HSE06 ΔSCF on r2SCAN+rVV10 geometries gives a surface Ti atom (bonded to 5 O, and to O of the adsorbate; 1.0 Å below the adsorbate-free surface's top heavy atom) beside the adsorbed product of the step MeOH → OMe* + H* (MeOH dissociates at a bond to H) on clean rutile-TiO2(110) slab (adsorption density 0.87 nm⁻²) (remark: the product may have lower forms; less sure, as electrons probably drifted into a level that the hole pulls down; less sure for a transition metal in a compound) a core-level Ti 2p3/2 binding-energy shift (relative to the substrate's own line) of 0.02 eV. PBEsol ΔSCF on r2SCAN+rVV10 geometries gives a surface Ti atom (bonded to 8 Si, and to Cl of the adsorbate; level with the adsorbate-free surface's top heavy atom; one of 3 alike) beside reacted WCl5 (split into Cl4W (on Si and Ti) and Cl (on Ti)) on bare C54-TiSi2(001) (coverage 0.64 per nm²) (remark: its lab check passed, but had no case like this; the thin slab distorts; the surface is metastable, as it has a lower form; other products may be lower) a core-level Ti 2p3/2 binding-energy shift (relative to the substrate's own line) of 0.57 eV.